DFT results

r2SCAN gives a (311)-oriented ZrIr2 surface (#227) (top layer half a plane of Ir, then Zr) a surface energy σ of 2.2 J/m2.